Calculated properties

DFT (PBEsol) run on Ga8SnGeO16 [#2], -2% biaxial strain in the (010) plane finished: volume = 11.1 Å³/atom
rigid-ion Morse (force field) run on Sn2SiGeO8 [#65], at 8 GPa finished: volume = 10.1 Å³/atom
DFT (PBEsol) run on B2 TiCo [#221] finished: volume = 12.7 Å³/atom
PET-OMAD-S (machine-learned potential) run on MoRe [#221] finished: volume = 15.0 Å³/atom
optB88-vdW run on MoReS4 [P-6m2], at 1.5 GPa finished: volume = 17.8 Å³/atom
RPBE run on Cs3Rb5O4 [#8], Cm order with 42% unlike pairs finished: volume = 39.7 Å³/atom
optB88-vdW run on InCu7O4 [#12] finished: volume = 14.7 Å³/atom
DFT (PBE) run on CuBiSbCl [R3m], at 1 GPa finished: volume = 30.4 Å³/atom